La₅Cu₂Bi (I4/mcm, tetragonal), Sb_Bi center, 1 in 4; MACE-MPA-0 (machine-learned potential); substitution energy -0.53 eV
In₂GaPSb₂ (P3m1, trigonal), V_Sb× center (next to 3 Ga and 1 In), 24-atom cell, from the pure elements; PBEsol; formation energy 2.51 eV
Ca₆Mg₅Al(100) (Immm, orthorhombic), 8.2 Å film; r2SCAN; vacuum work function 3.19 eV
SrMg₆Ga₂ (P4/mmm, tetragonal), Cd_Mg center (site 1 of 3), 1 in 24; PBEsol; density of states within about 0.4 eV of the Fermi energy 0.396 states/eV per atom
HfTi4C5 (C2/m), neutral Ti vacancy (site 1 of 2), 30-atom cell; r²SCAN+SOC; density of states within about 0.4 eV of the Fermi energy 0.260 states/eV per atom
In5Al2P4Sb3 (Cm), neutral Sb vacancy (next to 4 In), 42-atom cell, from the pure elements; HSE06 (remark: doubtful: it includes the strain energy of another functional's geometry); formation energy 1.95 eV
Ba3In2P4 (C2/c), As substituting for P (site 1 of 2), 1 in 16; LDA; theoretical largest energy gap near the Fermi level 1.012 eV; theoretical HOMO-LUMO gap 1.012 eV
LaRh₂P₂ (P3₂21, trigonal); OFR2; density of states within about 0.4 eV of the Fermi energy 0.572 states/eV per atom
wurtzite-stannite Cu₂CdSiS₄, Hf_Cu center, 1 in 8; r2SCAN; cell parameter a 7.617 Å; lattice constant b 6.511 Å; c-axis lattice parameter 6.357 Å; average distance from the dopant site to its 4 nearest neighbors 2.504 Å; lattice volume change on a per-atom basis 3.083 %
NiZnGa (P42/mmc), neutral Zn-on-Ni antisite, 24-atom cell, from the pure elements; HSE06 (remark: doubtful: it includes the strain energy of another functional's geometry); formation energy 1.50 eV
Hf₂PdSb₃ (P-4m2, tetragonal), Zn_Pd center, 1 in 4; PBEsol; density of states within about 0.4 eV of the Fermi energy 0.516 states/eV per atom
Co₄NiCu₂(11-20) (R-3m, rhombohedral), 6.2 Å film; PBEsol; average nearest-neighbor distance 2.364 Å; distance between the top and bottom atomic planes of the slab 4.919 Å; shortest interatomic distance d_min 2.323 Å
Ba₃SiCl₂ (Immm, orthorhombic), V_Si× center, 30-atom cell, from the pure elements; PET-OMat-S (machine-learned potential); formation energy 1.26 eV
LaAg8Zn4 (I4/mmm), Mg substituting for Ag (12-fold site), 12.5% Mg; EV93; density of states within about 0.4 eV of the Fermi energy 0.399 states/eV per atom
Bi₄SeS₂Te₃ (Pm, monoclinic); PET-MAD-S 1.6+D3(BJ) (machine-learned potential); formation energy -0.40 eV atom⁻¹
Sc₂RuBi(110) (P4/mmm, tetragonal), 4.6 Å film; MACE-MPA-0 (machine-learned potential); specific surface energy 0.93 J m-2